monoclinic TiNbTe₄ in P2/m by r2SCAN+rVV10 → resistivity × MFP, worst axis 158 ×10⁻¹⁶ Ω m²
orthorhombic Rb₂AgMnBr₅ in Cmc2₁ by r2SCAN+U+rVV10 → heat of formation -1.39 eV/atom
rhombohedral Ca₄Au₂Ge in R3̄m by r2SCAN meta-GGA → optical dielectric constant (real part, 633 nm) -7.4, imaginary part of the relative permittivity at 633 nm 20
orthorhombic Ca₆Zn₅In in Cmmm by r2SCAN meta-GGA → width of the hyperbolic region 0.00 eV, mean ε2 over 800–2500 nm (interband only, no Drude term) 18
tetragonal V₂MoMn₃ in P4/mmm by r2SCAN meta-GGA → ε_2 at 0.5 eV excluding the intraband (Drude) term 52, ε_2 at 0.75 eV excluding the intraband (Drude) term 38, ε_2 at 1 eV excluding the intraband (Drude) term 30, ε_2 at 1.25 eV excluding the intraband (Drude) term 28, ε_2 at 1.5 eV excluding the intraband (Drude) term 25, ε_2 at 2 eV excluding the intraband (Drude) term 18
tetragonal InSb₄F₁₃ in I4̄ by r2SCAN meta-GGA → electron effective mass 1.40 mₑ
monoclinic Y₂Mn₄Zn₃C₃ in C2/c by r2SCAN meta-GGA → magnetization M 0.00 μ_B/atom
triclinic LiCl₂ in P1̄ by r2SCAN+rVV10 → calculated smallest direct gap 3.04 eV
orthorhombic WCoB in Pnma by r2SCAN meta-GGA → average net Bader charge per W atom 1.00 e, average net Bader charge per Co atom -0.18 e, average net Bader charge per B atom -0.82 e
monoclinic CaCuGe₃ in C2/m by r2SCAN meta-GGA → average volume per atom 19.2 A^3/atom
monoclinic Fe₂O₂(TeO₃) in P2₁/c by r2SCAN+U → 3d orbital population per Fe atom (occupied states) 5.6, normalized first moment of the occupied Fe 3d projected density of states about the VBM -5.66 eV, 5s orbital population per Te atom (occupied states) 1.4, normalized first moment of the occupied Te 5s projected density of states about the VBM -8.26 eV, 5p orbital population per Te atom (occupied states) 1.9, normalized first moment of the occupied Te 5p projected density of states about the VBM -4.44 eV
hexagonal Hf₆CoP₂ in P6̄2m by r2SCAN meta-GGA → optical dielectric constant (real part, 633 nm) -0.83, imaginary part of the relative permittivity at 633 nm 24